First-principles data

formula & symmetry & theory & result \\
\hline
monoclinic CaAl2ThO6 & P21/m & DD-r²SCANH with spin-orbit coupling & calculated Eg 7.46 eV \\
chlorine on the (111) surface of silicon & - & VASP (PBE) & ΔE_graft -0.567 eV per site; ionization potential 5.70 eV; electron affinity 5.13 eV \\
tetragonal NdRh2Si2 & I4/mmm & r2SCAN & E_form -1.16 eV per atom \\
GaSb, doped with 10^19.4 cm⁻³ Zn, grown at 500 °C with anion share 0.65 & - & HSE (33% exact exchange) defect energies in mass action & log10 of the p-type carrier density in 1/cm³ 19.40; log₁₀(compensating charge density/cm⁻³) 13.56; supersaturation Δμ -0.442 eV \\
1T-titanium diselenide & P-3m1 & r²SCAN+D4 & net spin moment 0.00 Bohr magnetons per atom \\
LiCa3SbO6 & R-3c & r2SCAN & density 4.16 g/cc; formation energy with respect to competing phases -18 meV atom⁻¹; cohesive energy (E_coh) 5.15 eV per atom \\
TlAl3P2S2 & Amm2 & rev-vdW-DF2 & net spin moment 0.00 Bohr magnetons per atom \\
PbPtS3 & Pnma & r2SCAN & average volume per atom 21.4 Å^3/atom \\